DFT results

With r2SCAN with hybrid band edges, we obtain for Be$_{0.5}$Lu$_{0.5}$O$_{1.07}$N$_{0.12}$/GaN (remark: a learned potential made the glass; this method failed a lab check: barrier for electrons) an electron tunneling barrier of 1.82 eV. With r2SCAN+rVV10 with HSE06 band edges, we obtain for the ThNi$_2$(10-10)/Sr$_2$Nb$_2$O$_7$(010) interface (remark: this method failed a lab check: a barrier's change between two metals on one substrate) a Schottky barrier Φ$_n$ of -0.12 eV and a Schottky barrier Φ$_p$ of 4.18 eV. Calculations on ScB2 on Ga2AsSb(001) with r2SCAN with HSE06 band edges (remark: this method failed its lab check) yield a Schottky barrier Φ$_n$ of 0.12 eV and a Schottky barrier Φ$_p$ of 0.30 eV. Calculations on the Ta$_2$N(10-10)/BeSe(110) interface with r2SCAN+rVV10 with HSE06 band edges (remark: this method failed a lab check: a barrier's change between two metals on one substrate) yield a Schottky barrier Φ$_n$ of 1.05 eV and a Schottky barrier Φ$_p$ of 2.29 eV. Calculations on Si$_{0.9}$Ta$_{0.1}$O$_{1.76}$N$_{0.2}$/4H-SiC with r2SCAN with hybrid band edges (remark: a learned potential made the glass; this method failed a lab check: barrier for electrons) yield an electron tunneling barrier of 2.54 eV. Calculations on α-Ga$_2$O$_3$(0001) contacted by TiP with r2SCAN with HSE06 band edges (remark: this method failed its lab check) yield a Schottky barrier Φ$_n$ of 0.31 eV and a Schottky barrier Φ$_p$ of 4.31 eV. With r2SCAN with HSE06 band edges, we obtain for 6H-SiC(000-1) contacted by TaIr$_3$ (remark: this method failed its lab check) a Schottky barrier Φ$_n$ of 0.48 eV and a Schottky barrier Φ$_p$ of 2.43 eV. Calculations on AlGaAs$_2$(001) contacted by HfPt$_3$ with r2SCAN with HSE06 band edges (remark: this method failed its lab check) yield a Schottky barrier Φ$_n$ of 0.86 eV and a Schottky barrier Φ$_p$ of 0.88 eV. With r2SCAN with HSE06 band edges, we obtain for Si(111) contacted by TaSi$_2$, with H segregated at the interface (remark: this method failed its lab check) a Schottky barrier Φ$_n$ of 0.45 eV and a Schottky barrier Φ$_p$ of 0.67 eV. Calculations on the Hf$_5$Al$_3$N(10-10)/ZnAl$_2$S$_4$(110) interface with r2SCAN+rVV10 with HSE06 band edges (remark: this method failed a lab check: a barrier's change between two metals on one substrate) yield a Schottky barrier Φ$_n$ of 0.97 eV and a Schottky barrier Φ$_p$ of 2.44 eV. Calculations on β-Ga$_2$O$_3$(001) contacted by TiCu with r2SCAN with HSE06 band edges (remark: this method failed its lab check) yield a Schottky barrier Φ$_n$ of -0.19 eV and a Schottky barrier Φ$_p$ of 4.38 eV. With r2SCAN+rVV10 with HSE06 band edges, we obtain for the hexagonal NbN(10-10)/LiRhO$_2$(10-14) interface (remark: this method failed a lab check: a barrier's change between two metals on one substrate) a Schottky barrier Φ$_n$ of 2.16 eV and a Schottky barrier Φ$_p$ of 1.22 eV. With r2SCAN+rVV10 with HSE06 band edges, we obtain for the Ti$_5$Te$_4$(100)/Ba$_2$TiO$_4$(10-1) interface (remark: this method failed a lab check: a barrier's change between two metals on one substrate) a Schottky barrier Φ$_n$ of 2.15 eV and a Schottky barrier Φ$_p$ of 3.62 eV. Calculations on Ti$_{0.8}$Mg$_{0.2}$O$_{1.8}$/GaN with r2SCAN with hybrid band edges (remark: a learned potential made the glass; this method failed a lab check: barrier for electrons) yield an electron tunneling barrier of 0.724 eV. Calculations on LaZn on c-BN(001) with r2SCAN with HSE06 band edges (remark: this method failed its lab check) yield a Schottky barrier Φ$_n$ of 3.89 eV and a Schottky barrier Φ$_p$ of 1.89 eV. With r2SCAN+rVV10 with HSE06 band edges, we obtain for RuAl(110) on ZrO$_2$(−111) (baddeleyite structure) a Schottky barrier Φ$_n$ of 1.54 eV. Calculations on MoSi2 on Si(111) with r2SCAN with HSE06 band edges (remark: this method failed its lab check) yield a Schottky barrier Φ$_n$ of 0.57 eV and a Schottky barrier Φ$_p$ of 0.55 eV. When MoSi2 on Si is measured, the Schottky barrier for electrons is 0.55 eV (n-type, doping below 1e17 cm-3) and the Schottky barrier for holes is 0.47 eV (p-type). Calculations on GaP(110) contacted by ScIr$_2$ with r2SCAN with HSE06 band edges (remark: this method failed its lab check) yield a Schottky barrier Φ$_n$ of 1.05 eV and a Schottky barrier Φ$_p$ of 1.18 eV. Calculations on Zr2Rh on diamond(001) with r2SCAN with HSE06 band edges (remark: this method failed its lab check) yield a Schottky barrier Φ$_n$ of 3.97 eV and a Schottky barrier Φ$_p$ of 1.32 eV. Calculations on V(110) on K-terminated KMgF$_3$(001) (cubic perovskite type) with r2SCAN+rVV10 with HSE06 band edges yield a Schottky barrier Φ$_n$ of 3.10 eV. Calculations on Sc$_{0.9}$La$_{0.1}$O$_{1.5}$/GaN with r2SCAN with hybrid band edges (remark: a learned potential made the glass; this method failed a lab check: barrier for electrons) yield an electron tunneling barrier of 1.696 eV. With r2SCAN+rVV10 with HSE06 band edges, we obtain for the Ti$_5$Si$_3$(10-10)/Si$_2$N$_2$O(110) interface (remark: this method failed a lab check: a barrier's change between two metals on one substrate) a Schottky barrier Φ$_n$ of 2.97 eV and a Schottky barrier Φ$_p$ of 3.68 eV. Calculations on the Ti$_2$AlN(0001)/Dy$_2$O$_2$Te(103) interface with r2SCAN+rVV10 with HSE06 band edges (remark: this method failed a lab check: a barrier's change between two metals on one substrate; 4f levels left out) yield a Schottky barrier Φ$_n$ of 0.00 eV and a Schottky barrier Φ$_p$ of 1.66 eV. With r2SCAN+rVV10 with HSE06 band edges, we obtain for the Sn(100)/single-layer TiS$_3$ contact (remark: this method failed a lab check: a barrier's change between two contacts, against spectra) a Schottky barrier Φ$_n$ of 0.232 eV and a Schottky barrier Φ$_p$ of 0.883 eV.